Calculated properties

Crystal & Space group & Case & Theory & Result \\
\hline
CdHgZn3Se5 & Imm2 & (100) surface, 4.1 Å film & DFT (PBEsol) & average nearest-neighbor distance 2.413 Å; geometric slab thickness excluding atomic radii 2.628 Å; closest atom–atom distance 2.362 Å \\
(100)-oriented NbW4 surface & C2/m & 19.4 Å thick film & HSE06 hybrid DFT & density of states N(E) averaged over approximately EF ± 0.2 eV 0.374 states/eV per atom \\